Calculated properties

- ZrNb₃Al₂C₂ (P3m1, trigonal): r²SCAN shear modulus 116 GPa, Young's modulus 283 GPa
- NeV₈C₆ (Immm, orthorhombic), ISPIN = 1: r²SCAN energy of formation -0.17 eV/atom